When Ru2BiO6 (ruthenium bismuth oxide) (#162) (biaxial ε_∥ = +3%, (0001) plane) is calculated with r²SCAN (remark: doubtful: the average over energy may be far from the value at the Fermi level itself, and can even change the other way), the D(E) averaged from about 0.2 eV below to about 0.2 eV above E_F is 0.749 states/eV per atom.

When Ag2Te2S (#12) is calculated with PBEsol, the D(E) averaged from about 0.2 eV below to about 0.2 eV above E_F is 0.428 states/eV per atom.

We ran r²SCAN on NiB4 (nickel boride) (#166) (biaxial ε_∥ = -0.8%, (0001) plane) and found that its D(E) averaged from about 0.2 eV below to about 0.2 eV above E_F is 0.155 states/eV per atom, its strain energy is 1.201 meV atom⁻¹ and its mean biaxial stress (tension positive) is -3.470 GPa.

When SrCu2O3 (strontium copper oxide) (#65) (applied [001]–[010] shear of +2.4%) is calculated with r²SCAN, the D(E) averaged from about 0.2 eV below to about 0.2 eV above E_F is 0.309 states/eV per atom, the strain energy is 0.486 meV atom⁻¹ and the shear stress is 0.474 GPa.

When Hf5MoNi4 (P4/mmm) is calculated with PBEsol, the D(E) averaged from about 0.2 eV below to about 0.2 eV above E_F is 0.925 states/eV per atom, the Hill shear modulus is 49.86 GPa, the aggregate Young's modulus Y (VRH) is 135.8 GPa, the elastic constant C11 is 233.2 GPa, the elastic constant C12 is 136.1 GPa and the elastic constant C13 is 129.3 GPa.

We ran optB86b-vdW+SOC on Pu4As3P (#221) (biaxial ε_∥ = +1.5%, (001) plane) and found that its D(E) averaged from about 0.2 eV below to about 0.2 eV above E_F is 3.224 states/eV per atom, its maximum atom-resolved spin moment is 4.497 Bohr magnetons and its largest magnitude of the atomic orbital moment μ_L is 2.947 Bohr magnetons.

When Co8Ga intermetallic (#139) is calculated with GAM, the D(E) averaged from about 0.2 eV below to about 0.2 eV above E_F is 1.040 states/eV per atom, the spin polarization ratio near the Fermi energy is -74.26 % and the maximum atom-resolved spin moment is 1.772 Bohr magnetons.

When Y3Sc3RhPbSi (P-6) (-1.2% biaxial strain in the (0001) plane) is calculated with vdW-DF3-opt2 (remark: doubtful: the average over energy may be far from the value at the Fermi level itself, and can even change the other way), the D(E) averaged from about 0.2 eV below to about 0.2 eV above E_F is 1.033 states/eV per atom.

We ran AM05 on KLaTa2O6 (potassium lanthanum tantalum oxide) (#225) and found that its D(E) averaged from about 0.2 eV below to about 0.2 eV above E_F is 0.292 states/eV per atom.

When Ni3Sb2 (nickel antimonide) (#72) is calculated with HSE06, the D(E) averaged from about 0.2 eV below to about 0.2 eV above E_F is 0.352 states/eV per atom.

When TaAu2Cu intermetallic (#123) is calculated with r²SCAN, the D(E) averaged from about 0.2 eV below to about 0.2 eV above E_F is 0.478 states/eV per atom and the avg. Fermi velocity v_F is 6.744 10⁵ m/s.

We ran PBEsol on La2RhCd4Ge2 (lanthanum rhodium cadmium germanide) (#139) and found that its D(E) averaged from about 0.2 eV below to about 0.2 eV above E_F is 0.533 states/eV per atom, its Hill shear modulus is 34.68 GPa, its aggregate Young's modulus Y (VRH) is 89.60 GPa, its elastic constant C11 is 117.2 GPa, its elastic constant C12 is 45.86 GPa and its elastic constant C13 is 52.54 GPa.

We ran PBEsol on Ti3Ru3GeSi2 (#189) and found that its D(E) averaged from about 0.2 eV below to about 0.2 eV above E_F is 0.583 states/eV per atom, its Hill shear modulus is 90.12 GPa, its aggregate Young's modulus Y (VRH) is 236.6 GPa, its elastic constant C11 is 346.6 GPa, its elastic constant C12 is 146.6 GPa and its elastic constant C13 is 168.2 GPa.

We ran LDA on YCdAl intermetallic (#194) and found that its D(E) averaged from about 0.2 eV below to about 0.2 eV above E_F is 0.698 states/eV per atom.

We ran LDA on Ta2GaSe2 (tantalum gallium selenide) (#166) (biaxially strained by +1.5% in the (0001) plane, cell otherwise fixed) and found that its D(E) averaged from about 0.2 eV below to about 0.2 eV above E_F is 0.462 states/eV per atom.

We ran HSE06 on InAu2Sb (indium gold antimonide) (#123) (uniaxial strain ∥ [100]: +0.5%) and found that its D(E) averaged from about 0.2 eV below to about 0.2 eV above E_F is 0.329 states/eV per atom and its avg. Fermi velocity v_F is 12.11 10⁵ m/s.

We ran HSE06 on RhPd4Zn5 intermetallic (#123) and found that its D(E) averaged from about 0.2 eV below to about 0.2 eV above E_F is 0.189 states/eV per atom.

We ran PBEsol on VWCN (#156) and found that its D(E) averaged from about 0.2 eV below to about 0.2 eV above E_F is 0.549 states/eV per atom.

When orthorhombic Ti3Sn is calculated with LDA, the D(E) averaged from about 0.2 eV below to about 0.2 eV above E_F is 0.919 states/eV per atom.

We ran r²SCAN on LiTiPb2O6 (lithium titanium lead oxide) (#146) (uniaxial strain ∥ [1-100]: -1.5%) and found that its D(E) averaged from about 0.2 eV below to about 0.2 eV above E_F is 0.273 states/eV per atom, its strain energy is 1.458 meV atom⁻¹ and its axial stress under uniaxial loading (tensile positive) is -2.275 GPa.

We ran HSE06 on Cr3Zn intermetallic (#65) and found that its D(E) averaged from about 0.2 eV below to about 0.2 eV above E_F is 0.371 states/eV per atom and its avg. Fermi velocity v_F is 5.161 10⁵ m/s.

When In3PSb2 (#8) is calculated with r²SCAN (remark: doubtful: the cells may differ in a second way, such as a distortion that only some of them made, so their differences needn't come from the stated change), the D(E) averaged from about 0.2 eV below to about 0.2 eV above E_F is 0.306 states/eV per atom.

We ran LAK on CoPt7Si2 (I4/mmm) and found that its D(E) averaged from about 0.2 eV below to about 0.2 eV above E_F is 0.425 states/eV per atom, its spin polarization ratio near the Fermi energy is -19.25 % and its maximum atom-resolved spin moment is 2.485 Bohr magnetons.

We ran AM05+SOC on TaMnGa (I4mm) and found that its D(E) averaged from about 0.2 eV below to about 0.2 eV above E_F is 1.008 states/eV per atom, its maximum atom-resolved spin moment is 0.466 Bohr magnetons and its largest magnitude of the atomic orbital moment μ_L is 0.019 Bohr magnetons.